First-principles data

According to DD-PBE0 on HSE06 geometries, substitutional titanium on the gallium site ($\mathrm{Ti_{Ga}}$) in wurtzite gallium mononitride [No. 186] (charge 0, spin 1/2, about Cs symmetry, nucleus: Ga with 4 N at 1.94 to 1.96 Å, 3.23 Å from the atom with the most spin, mean of 2 alike) (remark: the sign means little, as η is near 1) has a ⁶⁹Ga quadrupolar coupling constant C$_{Q}$ of 2.87 MHz.
At the PBEsol on HSE06 geometries level, C on O's site in β-Ga2O3 [C2/m] (charge +1, spin 1/2, on the O site with 3 Ga at a mean 1.87 Å, about Cs symmetry, nucleus: Ga with 5 O at 1.91 to 2.10 Å and 1 C at 2.27 Å, 2.27 Å from the atom with the most spin) (remark: this charge is never the stable one; the sign means little, as η is near 1) shows a ⁶⁹Ga quadrupolar coupling constant C$_{Q}$ of 10.4 MHz.